formula & symmetry & theory & result \\
\hline
SrMg2As2 & P63/mmc & HSE06 with spin-orbit coupling where it matters, at 300 K & m*_DOS,h (HSE06) 1.88 m₀ \\
NaY11C6 & P3m1 & r2SCAN & elongation of the equilibrium morphology 1; area fraction of the dominant facet family in the Wulff shape 56 % \\